Computed values

Task: estimate the r2SCAN result for YScO2Se [P3m1].
Answer: bulk modulus 125 GPa

Q: What does r2SCAN give for TaNiAl [F-43m] (temperature: 300)?
A: The c-axis κ_lat at 300 K from first-principles Boltzmann transport (r²SCAN) is 40.60 W/(m·K).

Task: estimate the r2SCAN result for Mg5HgS6 [C2/c].
Answer: shear modulus 45 GPa and elastic modulus (E) 113 GPa

Task: estimate the r2SCANh result for Ti2PoO6 [C2].
Answer: theoretical bandgap 3.05 eV

Q: What does r2SCAN give for the (111) surface of Sc6In2O [Fm-3m]?
A: The E_vac − EF is 3.82 eV.

Task: estimate the PBEsol+U, on the structure from r2SCAN result for Ba2InUS6 [P21/c].
Answer: electronic dielectric constant 7.28

Task: estimate the r2SCAN+rVV10 result for C29H4 [P-1].
Answer: bulk modulus 140 GPa

Task: estimate the r2SCAN result for Zn8Al16O31 [R3m].
Answer: net spin moment 0.00 μB/atom

Task: estimate the HSE06 result for Cs2PbGe [I-4c2].
Answer: theoretical smallest direct gap 1.21 eV and theoretical band gap including spin-orbit coupling 1.07 eV

Q: What does r2SCAN give for Hf8Ti3Ta5Al12 [P6mm]?
A: The shear modulus is 105 GPa and the elastic modulus (E) is 253 GPa.

Q: What does Boltzmann equation in the hybrid HSE06 give for FeAuO2 [R-3m] (temperature: 300) (remark: without scattering by spins, k-mesh untested)?
A: The Tr(κph)/3 at 300 K at the HSE06 level is 20.0 W/(m·K), the HSE06-BTE phonon thermal conductivity at 300 K, minimised over all directions is 14.79 W/(m·K) and the HSE06 Boltzmann-transport lattice thermal conductivity anisotropy (highest/lowest direction) at 300 K is 2.05.

Task: estimate the r2SCAN result for Ru9Pd7As48 [R-3].
Answer: net spin moment 0.00 μB/atom